Simulation summary

LaLuCCl2 (P3m1)
functional: r2SCAN+D4
calculated offset of the absorption edge above Eg: 0.01 eV

AgInHfBr6 (R3), gap: HSE06, wavelength: 589, thickness: 500
functional: an independent-particle absorption spectrum (r2SCAN, shifted to HSE06's gap)
calculated offset of the absorption edge above Eg: 0.09 eV
spread of the absorption onset energy E_onset between polarisations: 0.00 eV
absorption coefficient at 589 nm: 0.00 per μm
photovoltaic efficiency limit for an absorber thickness of 500 nm: 4.7 %
RI at 589 nm: 2.30
birefringence at 589 nm: 0.213

LuAs2P3 (P2_1/m, No. 11), gap: G0W0, wavelength: 1064, thickness: 500
functional: an independent-particle absorption spectrum (r2SCAN, shifted to G0W0's gap)
calculated offset of the absorption edge above Eg: 0.44 eV
absorption coefficient at 1064 nm: 1.21 per μm
RI at 1064 nm: 3.74
birefringence at 1064 nm: 0.332

barium lead sulfide (Ba3Pb5S8) (R3m, No. 160), gap: own, wavelength: 589, thickness: 500
functional: r2SCAN+rVV10
calculated offset of the absorption edge above Eg: 0.19 eV
calculated Kane energy at the minimum direct band gap: 1.93 eV
RI at 589 nm: 3.35
birefringence at 589 nm: 0.105

Ge2P2Se6 (Pc, No. 7), gap: HSE06, wavelength: 589, thickness: 500
functional: an independent-particle absorption spectrum (r2SCAN+rVV10, shifted to HSE06's gap)
calculated offset of the absorption edge above Eg: 0.18 eV
RI at 589 nm: 3.31
birefringence at 589 nm: 0.240

BSeF (Amm2), gap: HSE06, wavelength: 589, thickness: 500
functional: an independent-particle absorption spectrum (PBE, shifted to HSE06's gap)
calculated offset of the absorption edge above Eg: 0.17 eV
spread of the absorption onset energy E_onset between polarisations: 2.22 eV
absorption coefficient at 589 nm: 0.00 per μm
photovoltaic efficiency limit for an absorber thickness of 500 nm: 0.5 %

potassium gold chloride (KAuCl3) (C2/m, No. 12)
functional: an independent-particle absorption spectrum (r2SCAN+rVV10, shifted to HSE06's gap)
calculated offset of the absorption edge above Eg: 0.04 eV

tin sulfide (SnS) (P2_13, No. 198), gap: own, wavelength: 589, thickness: 500
functional: DFT-r2SCAN
calculated offset of the absorption edge above Eg: 0.05 eV
calculated Kane energy at the minimum direct band gap: 0.97 eV
spread of the absorption onset energy E_onset between polarisations: 0.00 eV
absorption coefficient at 589 nm: 6.86 per μm
photovoltaic efficiency limit for an absorber thickness of 500 nm: 21.7 %
RI at 589 nm: 3.97
expt.: SnS (orthorhombic): refractive index 3.6 (single crystal, infrared, extrapolated to zero wavelength, excluding lattice and free-carrier parts, infrared reflection)

CaSn(BO3)2 (R-3, No. 148), gap: HSE06, wavelength: 589, thickness: 500
functional: an independent-particle absorption spectrum (r2SCAN, shifted to HSE06's gap)
calculated offset of the absorption edge above Eg: 0.38 eV
spread of the absorption onset energy E_onset between polarisations: 0.71 eV
absorption coefficient at 589 nm: 0.00 per μm
photovoltaic efficiency limit for an absorber thickness of 500 nm: 0.0 %
RI at 589 nm: 1.74
birefringence at 589 nm: 0.078
expt.: refractive index 1.778 (nordenskiöldine, at 589 nm, in the basal plane), size of the birefringence 0.118 (nordenskioldine)

Ba(N3)Cl (P2_1/m, No. 11), gap: HSE06, wavelength: 589, thickness: 500
functional: an independent-particle absorption spectrum (r2SCAN+rVV10, shifted to HSE06's gap)
calculated offset of the absorption edge above Eg: 0.20 eV
spread of the absorption onset energy E_onset between polarisations: 0.47 eV
absorption coefficient at 589 nm: 0.00 per μm
photovoltaic efficiency limit for an absorber thickness of 500 nm: 0.0 %
RI at 589 nm: 1.91
birefringence at 589 nm: 0.598

Zn2SiO4 phase II, gap: HSE06, wavelength: 589, thickness: 500
functional: an independent-particle absorption spectrum (r2SCAN, shifted to HSE06's gap)
calculated offset of the absorption edge above Eg: 0.25 eV
RI at 589 nm: 1.75
birefringence at 589 nm: 0.015
expt.: Zn2SiO4 (willemite, R-3): refractive index 1.691 (at 589 nm), size of the birefringence 0.03 (at 589 nm)

KNa7Be4I16 (Pm), gap: HSE06, wavelength: 589, thickness: 500
functional: an independent-particle absorption spectrum (r2SCAN+rVV10, shifted to HSE06's gap)
calculated offset of the absorption edge above Eg: 0.06 eV
RI at 589 nm: 1.90
birefringence at 589 nm: 0.012

K2BrClF2 (Cmcm, No. 63), gap: HSE06, wavelength: 532, thickness: 500
functional: an independent-particle absorption spectrum (r2SCAN+rVV10, shifted to HSE06's gap)
calculated offset of the absorption edge above Eg: 0.15 eV
RI at 532 nm: 1.61
birefringence at 532 nm: 0.590

barium mercury arsenide (Ba2HgAs2) (Pmmn, No. 59), gap: HSE06, wavelength: 1310, thickness: 500
functional: an independent-particle absorption spectrum (r2SCAN, shifted to HSE06's gap)
calculated offset of the absorption edge above Eg: 0.36 eV
spread of the absorption onset energy E_onset between polarisations: 0.52 eV
absorption coefficient at 1310 nm: 0.93 per μm
photovoltaic efficiency limit for an absorber thickness of 500 nm: 15.6 %
RI at 1310 nm: 3.71
birefringence at 1310 nm: 1.516

ordered Mg0.5Cd0.5O (Fd-3m, No. 227), gap: HSE06, wavelength: 589, thickness: 500
functional: an independent-particle absorption spectrum (r2SCAN, shifted to HSE06's gap)
calculated offset of the absorption edge above Eg: 0.59 eV
spread of the absorption onset energy E_onset between polarisations: 0.00 eV
absorption coefficient at 589 nm: 0.00 per μm
photovoltaic efficiency limit for an absorber thickness of 500 nm: 1.3 %
RI at 589 nm: 2.03
birefringence at 589 nm: 0.000

sodium gold arsenide (Na2AuAs) (Cmcm, No. 63), gap: G0W0, wavelength: 589, thickness: 100
functional: an independent-particle absorption spectrum (r2SCAN, shifted to G0W0's gap)
calculated offset of the absorption edge above Eg: 0.21 eV
RI at 589 nm: 2.62
birefringence at 589 nm: 2.267